First-principles data

Within r2SCAN, SiO₂ in P3₁21 (α-quartz structure, in tension along [10-10], other stresses relaxed) is found to have a strain energy at 27.5% tensile strain of 344.2 meV/atom, a strain energy at 30% tensile strain of 418.1 meV/atom, a strain energy at 32.5% tensile strain of 498.5 meV/atom, a strain energy at 35% tensile strain of 584.7 meV/atom, a strain energy at 37.5% tensile strain of 676.3 meV/atom and a strain energy at 40% tensile strain of 772.7 meV/atom.

WSi₂ in I4/mmm (C11b structure, in compression along [001], other stresses relaxed) was studied in r2SCAN, where its elastic strain energy per atom under a compressive strain of 0.8% equals 1.5 meV/atom, its elastic strain energy per atom under a compressive strain of 2% equals 9.8 meV/atom, its elastic strain energy per atom under a compressive strain of 4% equals 41.7 meV/atom, its elastic strain energy per atom under a compressive strain of 6% equals 99.8 meV/atom, its elastic strain energy per atom under a compressive strain of 8% equals 188.6 meV/atom and its elastic strain energy per atom under a compressive strain of 10% equals 313.3 meV/atom.

Within r2SCAN, an ordered substitutional alloy with Sc occupying 1/8 of the Al sites in AlN in P6₃mc (wurtzite structure, neutral Al7ScN8 cell of symmetry P3m1, in shear on (10-10) along [-12-10], other stresses relaxed) is found to have a strain energy at 21% shear strain of 129.3 meV/atom and a strain energy at 24.5% shear strain of 162.2 meV/atom.

Within r2SCAN, an ordered substitutional alloy with O occupying 1/16 of the Si sites in Si in Fd3̄m (neutral Si15O cell of symmetry Imm2, in shear on (111) along [11-2], other stresses relaxed) (remark: the cell distorts with no load, and only one orientation of that was followed) is found to have a strain energy at 21% shear strain of 105.6 meV/atom, a strain energy at 24.5% shear strain of 137.4 meV/atom, a strain energy at 28% shear strain of 170.6 meV/atom, a strain energy at 31.5% shear strain of 204.6 meV/atom and a strain energy at 35% shear strain of 238.4 meV/atom.